Calculated properties

a-Ga–Si–Te (10 at.% Ga, 8 at.% Si and 82 at.% Te) / r2SCAN+D3 (remark: a learned potential made the glass) / formation energy -0.0123 eV/atom
amorphous Ge18Si14Te55.8Se12.2 / r2SCAN+D3 (remark: a learned potential made the glass) / formation energy -0.0291 eV/atom